DFT results

(111) surface of non-polar orthorhombic (Pbcn) HfO2, with water at a chemical potential of -1.0 eV from a free molecule's energy at 0 K, lowest termination found by r2SCAN+rVV10 (remark: not checked against measurements) -> water coverage 8.3 H2O per nm²
(100) surface of tetragonal (P42/nmc) Hf0.5Zr0.5O2, indexed on the primitive cell, with water at a chemical potential of -1.5 eV from a free molecule's energy at 0 K, lowest termination found by r2SCAN+rVV10 (remark: not checked against measurements) -> water coverage 2.7 H2O per nm²
the (011) surface of monoclinic (P21/c) ZrO2, with water at a chemical potential of -1.5 eV from a free molecule's energy at 0 K, lowest termination found by r2SCAN+rVV10 (remark: not checked against measurements) -> water coverage 2.6 H2O per nm²